Simulation summary

An O atom (bonded to 1 In, 1 Ga and 1 Zn; 3.85 Å from the defect) at an O vacancy holding two H (charge +2; as one H on metal and a hydroxyl; the missing O was bonded to 3 In and 1 Zn; nearest metals Zn at 1.7 Å, In at 2.2 Å, In at 2.3 Å, In at 2.5 Å and Zn at 3.0 Å) in amorphous form of InGaZnO4 was studied in DFT-r2SCAN (remark: not checked against measurements; a learned potential made the glass; without the cell's charged background, about 0.2 eV higher per unit of positive charge; with the core hole its sign may differ), where its initial-state O 1s core-level binding energy shift relative to the O average in the defect-free film equals -0.61 eV and its O 1s BE shift (initial state only, same atom, defective minus pristine) equals 0.13 eV.